Compound  Space group  Theory  Longitudinal sound velocity [km/s]  Speed of sound (shear) [km/s]  Debye temp. [K]  expt.
Mo2BC  Cmcm  r2SCAN+D4  8.36  4.81  730  Debye temperature = 529 K (complex orthorhombic, calorimetric, nominal composition)
fcc calcium metal  Fm-3m  vdW-DF3-opt2  4.03  2.08  199  longitudinal speed of sound = 4180 m/s (α (Cu type, fcc)), transverse speed of sound = 2210 m/s (α (Cu type, fcc)), Debye temperature = 230 K (fcc, 298 K, calorimetric)
L10 RhTi  -  GGA-PBEsol  5.74  2.54  350  RhTi (phase not stated): Debye temperature = 383 K (calorimetric)
hcp hafnium metal  P63/mmc  BEEF-vdW  3.79  2.10  246  longitudinal speed of sound = 3671 m/s, transverse speed of sound = 2000 m/s, or 2 km/s (hcp), Debye temperature = 252 K (low-temperature value)
LiYF4  I41/a  RPBE  5.47  2.89  408  -
rutile manganous fluoride  P42/mnm  PBE+U  5.62  2.75  372  longitudinal speed of sound = 5.777 km/s (rutile, 298 K, isotropic Hill average from single-crystal elastic constants, ultrasonic pulse), transverse speed of sound = 2.764 km/s (rutile, 293 K, Hill average of single-crystal constants, pulse ultrasonic), Debye temperature = 402.7 K (rutile, 300 K, from elastic constants, Hill average of single-crystal constants, pulse ultrasonic)
double perovskite barium nickel tungstate  -  r2SCAN+D3  5.71  3.18  447  -
tetravanadium heptoxide  P-1  BLYP  8.14  4.29  651  Debye temperature = 729 K